Computed values

crystal  symmetry  theory  number of electrons in occupied 4d states per Pd atom  band center ε_4d − EF of occupied Pd states [eV]  number of electrons in occupied 5d states per Pt atom  band center ε_5d − EF of occupied Pt states [eV]
Mg2Pd8Pt3  No. 2  r²SCAN  9.4  -2.56  9.1  -3.05